Simulation summary

AlN, Re atom occupying an Al lattice site, charge +2, spin 1, about C3v symmetry, nucleus: Al with 4 N at 1.85 to 1.97 Å, 3.05 Å from the atom with the most spin, mean of 3 alike by r2SCAN on HSE06 geometries -> ²⁷Al nuclear quadrupole coupling constant (NQCC) 10.0 MHz, local spin population from Voronoi analysis 0.012 electrons